Compound & Symmetry & Theory & Remark & Computed direct band gap [eV] \\
\hline
DyErO2S & P3m1 & HSE06 & 4f levels left out & 4.32 \\
cubic Cs2AgCeCl6 & No. 225 & HSE06 & - & 4.74 \\